Calculations on H atom transfer from adsorbed AlH2F to the Al-terminated NiAl(100) surface, leaving AlHF* with optB88-vdW//rev-vdW-DF2 (remark: this method puts whole depositions too far uphill) yield an energy change of the surface reaction, each species adsorbed on its own of -0.14 eV.
Calculations on the reaction ScCp2* → Sc(cyclo[CCHCHCHCH])(Cp)* + H* on Sc/Si-terminated ScSi(010) (axes c < a < b) with r2SCAN+rVV10//rev-vdW-DF2 (remark: this method puts whole depositions too far uphill) yield an energy change of the surface reaction, each species adsorbed on its own of -0.34 eV.